* Cu (copper) [Fm-3m], (111) cleavage through a layer of substitutional Au on Cu sites, 4.52 Au per nm² or 1 per 4 primitive cells of the plane, neutral cell, cut between atomic planes 2.06 Å apart: r2SCAN+rVV10 on r2SCAN geometries (remark: the same calculation in r2SCAN missed its lab check) segregation energy per Au atom from the bulk to the relaxed fracture surface (negative for an embrittler) -0.59 eV, relative change in relaxed work of separation with respect to the pure crystal -11.4 %